First-principles data

FePb2Sb (C2/m) by r²SCAN+rVV10 (remark: the magnetic order is undecided) => magnetization M 0.62 Bohr magnetons per atom